DFT results

bare wurtzite ZnO(10-10), reaction Zn* + NbF5(g) → [1 Nb in Zn's place, with 3 F adsorbed]* + ZnF2(g) at a top Zn atom (originally bonded to 3 O), 1.34 nm² cell by ωB97M-V//r2SCAN+rVV10 (remark: not checked against measurements) => reaction energy of the conversion -0.58 eV
bare MgO(100), reaction Mg* + NbCl5(g) → [1 Nb in Mg's place, with 3 Cl adsorbed]* + MgCl2(g) at a top Mg atom (originally bonded to 5 O), 1.41 nm² cell by RPBE//r2SCAN+rVV10 (remark: not checked against measurements) => reaction energy of the conversion -0.73 eV
bare a-HfO₂, reaction Hf* + TaCl5(g) → [1 Ta in Hf's place, with 1 Cl adsorbed]* + HfCl4(g) at a top Hf atom (originally bonded to 5 O), 1.19 nm² surface cell by HSE06-D3(BJ)//r2SCAN+rVV10 (remark: not checked against measurements; one patch of a glass that a learned potential made) => reaction energy of the conversion -1.29 eV
clean (010)-oriented β-Ga₂O₃ slab, reaction Ga* + WCl6(g) → [1 W in Ga's place, with 3 Cl adsorbed]* + GaCl3(g) at a top Ga atom (originally bonded to 3 O), 1.37 nm² surface cell by ωB97M-V//r2SCAN+rVV10 (remark: not checked against measurements; the surface is metastable, as it has a lower form) => reaction energy of the conversion -6.76 eV
bare amorphous Al2O3, reaction Al* + TaCl5(g) → [1 Ta in Al's place, with 2 Cl adsorbed]* + AlCl3(g) at a top Al atom (originally bonded to 3 O), 1.11 nm² cell by ωB97M-V//r2SCAN+rVV10 (remark: not checked against measurements; one patch of a glass that a learned potential made) => reaction energy of the conversion -1.85 eV
bare rutile SnO2(110), reaction Sn* + NbF5(g) → [1 Nb in Sn's place, with 1 F adsorbed]* + SnF4(g) at a top Sn atom (originally bonded to 5 O), 1.29 nm² cell by ωB97M-V//r2SCAN+rVV10 (remark: not checked against measurements; sensitive to the slab's thickness) => reaction energy of the conversion 0.55 eV
bare monoclinic ZrO2(-111), reaction Zr* + SiBr4(g) → [1 Si in Zr's place]* + ZrBr4(g) at a top Zr atom (originally bonded to 6 O), 1.33 nm² cell by HSE06-D3(BJ)//r2SCAN+rVV10 (remark: not checked against measurements) => reaction energy of the conversion 0.89 eV
adsorbate-free rutile-type TiO₂(110), reaction Ti* + NbCl5(g) → [1 Nb in Ti's place, with 1 Cl adsorbed]* + TiCl4(g) at a top Ti atom (originally bonded to 5 O), 1.15 nm² surface cell by rev-vdW-DF2//r2SCAN+rVV10 (remark: not checked against measurements; sensitive to the slab's thickness) => reaction energy of the conversion -0.71 eV
bare bixbyite-type In₂O₃(111), reaction In* + AlCl3(g) → [1 Al in In's place]* + InCl3(g) at a top In atom (originally bonded to 5 O), 1.78 nm² surface cell by HSE06-D3(BJ)//r2SCAN+rVV10 (remark: not checked against measurements) => reaction energy of the conversion -0.83 eV
NiO(100) at zero adsorbate coverage, reaction Ni* + NbF5(g) → [1 Nb in Ni's place, with 3 F adsorbed]* + NiF2(g) at a top Ni atom (originally bonded to 5 O), 1.38 nm² surface cell by RPBE//r2SCAN+rVV10 (remark: not checked against measurements) => reaction energy of the conversion 1.44 eV
CaO(100) at zero adsorbate coverage, reaction Ca* + B(CH3)3(g) → [1 B in Ca's place, with 1 CH3 adsorbed]* + Ca(CH3)2(g) at a top Ca atom (originally bonded to 5 O), 1.37 nm² surface cell by HSE06-D3(BJ)//r2SCAN+rVV10 (remark: not checked against measurements) => reaction energy of the conversion 4.67 eV
bare bixbyite-type Y₂O₃(111), reaction Y* + NbCl5(g) → [1 Nb in Y's place, with 2 Cl adsorbed]* + YCl3(g) at a top Y atom (originally bonded to 5 O), 1.94 nm² surface cell by RPBE//r2SCAN+rVV10 (remark: not checked against measurements) => reaction energy of the conversion -4.20 eV
adsorbate-free hexagonal La₂O₃(0001) surface, reaction La* + SnCl4(g) → [1 Sn in La's place, with 1 Cl adsorbed]* + LaCl3(g) at a top La atom (originally bonded to 6 O), 1.20 nm² surface cell by HSE06-D3(BJ)//r2SCAN+rVV10 (remark: not checked against measurements) => reaction energy of the conversion 0.61 eV